First-principles data

Q: What does r2SCAN+D3(BJ) give for RuO4 in C2/c (remark: doubtful)?
A: The hole mass (harmonic mean over directions) is 4.441 m_e.

Q: What does PBE+D3(BJ) give for CaCH2O3Cl in C2/m (-0.5% biaxial strain in the (001) plane)?
A: The calculated band gap is 3.6 eV.